DFT results

We ran DFT (r2SCAN) on the LiCuS(101) surface in P42/mmc, no. 131 (t_film = 6.4 Å) and found that its surface energy per unit area is 0.32 J/m^2.

When the Al5N2P2As(11-20) surface in R3m, no. 160 (t_film = 3.6 Å) is calculated with SevenNet-0 (machine-learned potential), the surface energy per unit area is 0.29 J/m^2.

We ran DFT-PBE on the (010) surface of NbW2 in Fmmm (9.1 Å film) and found that its surface energy per unit area is 2.90 J/m^2.

When the (010) surface of PdSeS in Pca21 (17.1 Å film) is calculated with DFT (r2SCAN) (remark: doubtful: it includes the strain energy of another functional's geometry), the surface energy per unit area is 0.60 J/m^2.

We ran PET-OMAD-S (machine-learned potential) on the (010) surface of TiVSi4 in Amm2 (3.5 Å film) and found that its surface energy per unit area is 2.16 J/m^2.

We ran DFT-PBE on the (010) surface of Hf3ZrCN in Amm2 (3.8 Å film) (remark: doubtful: it includes the strain energy of another functional's geometry) and found that its surface energy per unit area is 2.21 J/m^2.

When the aluminium antimonide(110) surface (t_film = 19.8 Å) is calculated with DFT-PBEsol (remark: doubtful: it includes the strain energy of another functional's geometry), the surface energy per unit area is 0.63 J/m^2.

When the (110) surface of ThS in Fm-3m (6.0 Å film) is calculated with r2SCAN+SOC (remark: doubtful: it includes the strain energy of another functional's geometry), the surface energy per unit area is 1.27 J/m^2.

We ran DFT (r2SCAN) on the (0001) surface of Co3Ru in P63/mmc (6.0 Å film) (remark: doubtful: it includes the strain energy of another functional's geometry) and found that its surface energy per unit area is 2.24 J/m^2.

When the titanium(III) nitride(001) surface (t_film = 8.4 Å) is calculated with DFT-PBEsol, the surface energy per unit area is 1.56 J/m^2.

We ran DFT-PBEsol on the (11-20) surface of AgAl in P-6m2 (5.8 Å film) and found that its surface energy per unit area is 1.05 J/m^2.

We ran DFT (r2SCAN) on the CrMoCN(11-20) surface in P3m1, no. 156 (t_film = 4.2 Å) (remark: doubtful: it includes the strain energy of another functional's geometry) and found that its surface energy per unit area is 2.74 J/m^2.